Within GGA-PBE, B substituting for C in V2CN (P4/mmm) (1 in 8) is found to have an average DOS within approximately ±0.4 eV of the Fermi level of 0.674 states/eV per atom.
GaAl2Sb3 (11-20) (P3m1) (4.4 Å film) was studied in GGA-PBE, where its electron affinity equals 3.73 eV.
Within rVV10, an Al_Mo center in 2H-MoS2 (1 in 8) is found to have a unit-cell edge length a of 3.248 Å, a unit-cell parameter c of 12.28 Å, an average of the 6 shortest interatomic distances from the doping site of 2.432 Å and a change in cell volume per atom of 0.908 %.
Within GGA-PBE, NaCaLaI6 (P312) is found to have a bulk modulus of 16 GPa.
RbInBr4 (P21/c) was studied in r²SCAN, where its mean bond length at the Rb site for 6-fold coordination equals 3.529 Å.
Within DFT-LDA, a nanosheet of HfTaSe2Te2 (Pm) (2 layers) is found to have a calculated band-gap energy of 0.00 eV.
Sr2ZrSnO6 (100) (P4/mbm) (5.8 Å film) was studied in GGA-PBE, where its electron affinity equals 2.75 eV.
Within MACE-MPA-0 (machine-learned potential), In4GaP3As2 (R3m) (remark: without LO-TO splitting) is found to have an ω_max(Γ) of 329 cm-1.
MnNiO2 (110) (P4/mmm) (8.7 Å film) was studied in DFT-LDA (remark: not the ground state; doubtful), where its average DOS within approximately ±0.2 eV of the Fermi level equals 0.830 states/eV per atom and its spin polarisation near the Fermi level equals -25.77 %.
A nanosheet of Bi2ScIn3Sb2Te12 was studied in GGA-PBE (remark: doubtful), where its electron affinity equals 5.03 eV.
Within rev-vdW-DF2, a neutral Sn-on-Pb antisite in PbSnO2 (P4/nmm) (under +1.6% of biaxial strain in the (001) plane, 32-atom cell) is found to have an avg. 1NN radial relaxation around the defect (+ outward, − inward) of -0.081 Å and a maximum host-atom displacement of 0.083 Å.
NiPb3P4 (100) (I-42m) (14.8 Å film) was studied in GGA-PBE, where its surface energy equals 0.23 J/m2.
N substituting for O (site 2 of 4) in HfZrO4 (P21) (12.5% N) was studied in DFT-LDA, where its total magnetic moment per cell equals 1 μB and its largest local spin magnetic moment μ_spin equals 0.571 μB.
Within SevenNet-0 (machine-learned potential), Zn3S2Se (R3) is found to have an average volume per atom of 21.3 Å^3/atom.
Within r²SCAN, Pt2SSe2Te (010) (Cm) (3.8 Å film) is found to have an ionization potential of 4.94 eV.
The (0001) surface of alpha-quartz SiO2 (P3221) (10.9 Å film) was studied in PBEsol+D3(BJ), where its electron affinity equals 4.48 eV. Experiment gives SiO2 (amorphous) an electron affinity of 0.9 eV (298 K).